DFT results

r²SCAN run on eta-Mo3Fe3N [Fd-3m] finished: magnetic moment per atom = 1.21 μB/atom
r²SCAN+rVV10 run on Ta2PdTe5 [Cmcm] finished: Te 5p orbital occupancy per atom = 4.2, E_F-referenced center of mass of the occupied Te 5p partial DOS = -3.22 eV
HSE06 run on V3O4F2 [Pc] finished: theoretical E_g^dir = 1.80 eV
r²SCAN run on rubidium dichromate [C2/c] finished: formation energy per atom = -2.03 eV per atom